First-principles data

## Zn3Hf4O9F4 [R3]
HSE results
volume: 11.8 Å³/atom